First-principles data

formula & space group & method & volume [Å³ per atom] \\
\hline
monoclinic MnPS3 & C2/m & optB88-vdW & 20.5 \\